{"formula": "Ti2TaSi5Ge", "sg": "No. 1", "xc": "PET-OMAD-S (machine-learned potential)", "speed of sound (shear waves, polycrystal) [km/s]": 4.065, "Debye temperature derived from elastic moduli [K]": 552.1}
{"formula": "Mo3Ir", "sg": "Pm-3n", "case": "Pt substituting for Ir, 1 in 8", "xc": "r2SCAN", "a-axis lattice constant [Å]": 4.969, "average distance from the dopant site to its 12 nearest neighbors [Å]": 2.790, "relative variation of the volume per atom [%]": 0.144}
{"formula": "SrO (strontium oxide)", "case": "(10-11) surface slab, around 15 angstroms thick, outermost oxygen swapped out for sulfur", "xc": "r2SCAN-L", "conduction band minimum below the vacuum level [eV]": 5.09}
{"formula": "Ti5MoCu2", "sg": "I4/mmm", "xc": "WC", "near-Fermi-level density of states (DOS, window half-width ≈ 0.2 eV) [states/eV per atom]": 1.349}